Computed values

Task: estimate the PBEsol result for orthorhombic Ta$_4$Au [Fmmm] (+1.6% biaxial strain parallel to (001), zero out-of-plane strain).
Answer: average DOS within approximately ±0.2 eV of the Fermi level 0.977 states/eV per atom, strain-induced change in total energy 10.76 meV per atom and ⟨σ$_∥$⟩ (tension positive) 6.240 GPa

Task: estimate the PBEsol result for C11b Cr2Al [I4/mmm] (+1.5% uniaxial strain along [001], other dimensions held).
Answer: average DOS within approximately ±0.2 eV of the Fermi level 0.868 states/eV per atom, average electron speed at the Fermi level 2.717 10⁵ m/s, strain-induced change in total energy 2.495 meV per atom and σ$_{uniaxial}$ (tensile > 0) 4.352 GPa

Task: estimate the LDA result for hexagonal ZrTe$_2$ [P6$_3$mc] (ε = +3.6% along [11$\bar{2}$0], all other strain components zero).
Answer: average DOS within approximately ±0.2 eV of the Fermi level 0.324 states/eV per atom

Task: estimate the vdW-DF3-opt2 result for tetragonal TaMoN [P4/nmm] (ε = +2% along [001], all other strain components zero).
Answer: average DOS within approximately ±0.2 eV of the Fermi level 0.268 states/eV per atom